Simulation summary

Formula	Symmetry	Functional	Result
titanium indium antimonide Ti$_{4}$InSb	C2/m, no. 12	r2SCAN	EFG tensor eigenvalue V$_{zz}$ for In 12.5 ×10²¹ V/m²; In-site field-gradient asymmetry parameter 0.63; magnitude of e²qQ/h at the In site 232 MHz; maximum indium nuclear quadrupole resonance (NQR) frequency 37.5 MHz; EFG tensor eigenvalue V$_{zz}$ for Sb -7.18 ×10²¹ V/m²; Sb-site field-gradient asymmetry parameter 0.98
AsNb$_{2}$Ru$_{2}$Sb	Pm, no. 6	r2SCAN shifted to the HSE06 gap	n$_{b}$(589 nm) 5.62; principal refractive index at 589 nm (16° from a) 5.63; refractive index (589 nm, 35° from c) 5.67
Sr$_{2}$MgZn$_{3}$Ga$_{4}$ intermetallic	P$\bar{4}$m2, no. 115	r2SCAN	DOS at E$_{F}$ 0.40 per eV per atom
scandium zirconium ruthenium telluride Sc$_{3}$Zr$_{3}$RuTe$_{2}$	P$\bar{6}$2m, no. 189	r2SCAN	DOS at E$_{F}$ 0.45 per eV per atom